First-principles data

[HSE06+D3] TlAg2GaSe4 in I-4: formation energy = -0.4 eV atom⁻¹
[DFT-r2SCAN] Cr₃Rh₃S₈ in P1̄, No. 2: total magnetic moment per atom = 0.0 μ_B/atom